a C dangling bond (backed by three Si) with B in place of the C near the interface of SiO2 on the polar faces of 4H-SiC (0.9 Å into the 4H-SiC from interface 2, the C face, (000-1), of 4H-SiC against SiO2) was studied in DFT (r2SCAN) (remark: one site in one model; one charge is only metastable; the same calculation in HSE06 missed its lab check), where its transition level above valence band of 4H-SiC (-1/-2) equals 3.37 eV.